First-principles data

LiBiMoO6 (Imma) was studied in r²SCAN+rVV10, where its harmonic mean of the directional hole effective masses equals 3.016 m₀.
Zr2PbBaO6 (Amm2, No. 38) (at 3 GPa) was studied in r2SCAN (remark: doubtful), where its harmonic mean of the directional hole effective masses equals 1.645 m₀.
Within PBE, GeSi2N4 (Pm, No. 6) (+2.4% biaxial strain in the (100) plane) is found to have a harmonic mean of the directional hole effective masses of 1.162 m₀ and a mean in-plane stress (negative in compression) of 9.317 GPa.
ZrSnSi2O8 (Amm2, No. 38) (at 1.5 GPa) was studied in PBEsol, where its harmonic mean of the directional hole effective masses equals 1.935 m₀.
CrSr2N3 (P-1, No. 2) (at 3 GPa) was studied in r2SCAN (remark: doubtful), where its harmonic mean of the directional hole effective masses equals 2.960 m₀.
Within PBEsol, AlScLa2O6 (I4/m, No. 87) (+1.6% biaxial strain in the (001) plane, other dimensions held) is found to have a harmonic mean of the directional hole effective masses of 1.062 m₀, a strain energy Es of 6.742 meV atom⁻¹ and a mean in-plane stress (negative in compression) of 5.843 GPa.
ZnSnO3 (zinc metastannate) (R32, No. 155) was studied in LDA, where its harmonic mean of the directional hole effective masses equals 1.780 m₀.
Within PBE, ordered Na0.5Li0.5TaSe3 (R3, No. 146) is found to have a harmonic mean of the directional hole effective masses of 0.577 m₀.
ordered Sn0.5Ge0.5O2 (P321, No. 150) was studied in PBEsol, where its harmonic mean of the directional hole effective masses equals 1.658 m₀.
PbZrO2Se (P4mm) was studied in GLLB-SC (remark: doubtful), where its harmonic mean of the directional hole effective masses equals 0.801 m₀.
cubic lithium bismuthide was studied in r2SCAN, where its harmonic mean of the directional hole effective masses equals 0.243 m₀.
ordered CuI0.25Cl0.75 (P-43m, No. 215) (-3% biaxial strain in the (111) plane) was studied in GFN1-xTB (tight binding), where its harmonic mean of the directional hole effective masses equals 1.841 m₀, its strain energy Es equals 10.24 meV atom⁻¹ and its mean in-plane stress (negative in compression) equals -2.345 GPa.
Within PBEsol, MgTiO3 (C2/m) is found to have a harmonic mean of the directional hole effective masses of 2.157 m₀.
Within PBEsol, ordered Ga1.5Al0.5O3 (R32, No. 155) (on the lattice of In3AlO6) (remark: doubtful) is found to have a harmonic mean of the directional hole effective masses of 1.665 m₀.
Na6SiWO8 (P2, No. 3) (-1% biaxial strain in the (100) plane) was studied in PBEsol (remark: doubtful), where its harmonic mean of the directional hole effective masses equals 2.941 m₀.
ordered InAl0.5Ga0.5Se3 (Cm, No. 8) was studied in PBE, where its harmonic mean of the directional hole effective masses equals 0.812 m₀.
Within r²SCAN+D3(BJ), ScBaO2I (Cmcm, No. 63) is found to have a harmonic mean of the directional hole effective masses of 0.780 m₀.
Within mBJ, AlY2Sc2N5 (C2/m, No. 12) is found to have a harmonic mean of the directional hole effective masses of 0.477 m₀.
ordered Sc0.75Ga0.25N (C2/m, No. 12) was studied in PBE, where its harmonic mean of the directional hole effective masses equals 0.465 m₀.
cubic sodium magnesium fluoride was studied in PBE (remark: doubtful), where its harmonic mean of the directional hole effective masses equals 2.707 m₀.
Within PBEsol, Ce3ZrO8 (C2/c) (+2.4% biaxial strain in the (010) plane) (remark: doubtful) is found to have a harmonic mean of the directional hole effective masses of 2.549 m₀.
Within revTPSS, BSbO4 (P6422, No. 181) (remark: doubtful) is found to have a harmonic mean of the directional hole effective masses of 2.541 m₀.
Within LDA, rock-salt RbBr (Fm-3m) (at 2 GPa) is found to have a harmonic mean of the directional hole effective masses of 1.113 m₀.
Zr2BiKO6 (P4/mmm, No. 123) was studied in PBEsol (remark: doubtful), where its harmonic mean of the directional hole effective masses equals 1.711 m₀.